{"formula": "SiOCH, modeled as methylated amorphous SiO₂ with 2.8 Si-CH₃ and 1.4 OH per nm²", "case": "reaction O-H* + Ru(EtCp)2 → O-Ru(EtCp)* + EtCpH (Ru(EtCp)2 = bis(ethylcyclopentadienyl)ruthenium) at a full inhibitor layer of hexamethyldisilazane (bound by SiMe3(NHSiMe3) + H* → SiC3H9* + SiC3H11N; 0.7 per nm²), 1.45 nm² surface unit cell, gas-phase pressure of 10 Pa", "xc": "transition-state theory on ωB97M-V//r2SCAN+rVV10", "remark": "not checked against measurements; one patch of a glass that a learned potential made; the slab may have a lower form; with estimated vibrations", "log10 of the net turnover frequency in s⁻¹ at 150 °C, neglecting competing reactions": -25.5, "log10 of the net turnover frequency in s⁻¹ at 250 °C, neglecting competing reactions": -19.9, "log10 of the net turnover frequency in s⁻¹ at 350 °C, neglecting competing reactions": -16.6}